First-principles data

Ni20 P6 V3 (Fm-3m) by r2SCAN meta-GGA -> volume 11.3 Å³ per atom
Au2 O5 Ru1 (P2₁/c) by r2SCAN meta-GGA -> volume 12.0 Å³ per atom
Ti2PN (Pbcm) by r2SCAN+rVV10 -> volume 12.8 Å³ per atom
Mn1 O5 Rh1 Se1 (Pna2₁) by r2SCAN+U+rVV10 -> volume 10.8 Å³ per atom
Ge1 In2 Ni1 O6 (P-3c1) by r2SCAN+U -> volume 13.0 Å³ per atom
ZrNbMoS5 (P1) by r2SCAN+rVV10 -> volume 18.7 Å³ per atom
Bi1 O5 Rh1 Zn2 (Pmmm) by r2SCAN+rVV10 -> volume 12.3 Å³ per atom
Ag1 Al1 V2 (P4/nmm) by r2SCAN meta-GGA -> volume 14.9 Å³ per atom
Ag2 Mg2 O5 Si1 (C2) by r2SCAN meta-GGA -> volume 12.7 Å³ per atom
Ag1 C3 Zn5 (P1) by r2SCAN meta-GGA -> volume 13.5 Å³ per atom
La2ZnO4 (P212121), no spin by r2SCAN+rVV10 -> volume 15.3 Å³ per atom
IrMo5Te8 (P1), no spin by r2SCAN+rVV10 -> volume 25.4 Å³ per atom
Ge1 Se6 Y2 Zr1 (Cm) by r2SCAN+rVV10 -> volume 26.6 Å³ per atom
C6 Cr1 Ga5 Nb12 (Cm) by r2SCAN meta-GGA -> volume 14.4 Å³ per atom
BaHfAl (Cmcm) by DFT (PBEsol) -> volume 32.7 Å³ per atom
Ru1 Sb4 Y3 (Pbcm) by r2SCAN+rVV10 -> volume 26.5 Å³ per atom